Compound & Symmetry & Theory & RPA equilibrium volume [Å³/atom] \\
\hline
Sc$_{2}$HfAu$_{3}$ & P2$_{1}$/m & the RPA on the volume (on r²SCAN's orbitals) & 19.54 \\